DFT results

rev-vdW-DF2 run on SbAs [Imm2] (remark: doubtful) finished: N(E) within ~0.4 eV of E_F = 0.158 states/eV per atom
PBEsol run on PbNi₉Fe₂ [P4/mmm] finished: N(E) within ~0.4 eV of E_F = 0.815 states/eV per atom, spin polarisation near the Fermi level = -41.80 %, VRH shear modulus G = 84.63 GPa, Hill Young's modulus E_H = 222.2 GPa, elastic tensor component C11 = 284.6 GPa, elastic tensor component C12 = 154.0 GPa
PBEsol run on Co₂Cr [Pnma] finished: N(E) within ~0.4 eV of E_F = 1.068 states/eV per atom, VRH shear modulus G = 159.3 GPa, Hill Young's modulus E_H = 404.8 GPa, VRH Poisson's ratio = 0.271, longitudinal sound speed in the polycrystalline material = 7.419 km s⁻¹, isotropic aggregate V_S = 4.161 km s⁻¹
PBEsol run on Mo₅CrTa₆ [Immm] finished: N(E) within ~0.4 eV of E_F = 0.792 states/eV per atom
r2SCAN+D3(BJ) run on C₁₄H₁₈Ag₂Cl₄As₂ [C2/m] finished: N(E) within ~0.4 eV of E_F = 0.078 states/eV per atom
HSE06 run on GaAg₅Mn₂ [P2/m] finished: N(E) within ~0.4 eV of E_F = 0.302 states/eV per atom, maximum spin magnetic moment on a single atom = 4.612 Bohr magnetons
TM run on Al₁₂MoNb₂ [Cm] finished: N(E) within ~0.4 eV of E_F = 0.451 states/eV per atom
LDA run on Ag₂CoSc₃ [Cmmm], +1.2% biaxial strain in the (001) plane finished: N(E) within ~0.4 eV of E_F = 0.771 states/eV per atom, total energy per atom referenced to zero strain = 1.920 meV per atom, mean in-plane stress σ_∥ (positive = tensile) = 1.620 GPa